| compound | symmetry | case | theory | density of states within about 0.2 eV of the Fermi level [states/eV per atom] | mean Fermi velocity [10⁵ m/s] |
|---|---|---|---|---|---|
| HfAl | #187 | -1% uniaxial strain along [1-100] | MS2 | 1.056 | 3.793 |